First-principles data

H-terminated Si(001)-(2×1) under +1.5% biaxial strain, neutral Sb atom on Si's site, in-plane supercell area of 2.44 nm²
functional: r2SCAN+rVV10
remark: this method missed its lab check; a state is metallic, and so sensitive to the k-mesh
E_seg(9→6), negative if favourable: -0.02 eV
segregation energy from the ninth atomic layer to the top atomic layer, with that site's H gone to the gas as ½ H2 (negative if favourable): -1.16 eV

H-passivated Ge(001)-(2×1), neutral In atom on Ge's site, A = 1.28 nm² per surface cell
functional: RPBE//r2SCAN+rVV10
remark: r2SCAN+rVV10 missed its lab check
energy change on moving the atom from the ninth to the sixth layer: -0.01 eV
segregation energy from layer 9 to the outermost layer with the H at that surface site desorbed as ½ H2, negative if favored: -0.11 eV

H-terminated Si(001)-(2×1) under +3.0% in-plane strain, neutral S atom on Si's site, A = 2.51 nm² per surface cell
functional: RPBE//r2SCAN+rVV10
remark: r2SCAN+rVV10 missed its lab check; may include the trapping of the dopant's carrier; the dopant has lost some of that site's bonds
energy change on moving the atom from the ninth to the sixth layer: 0.02 eV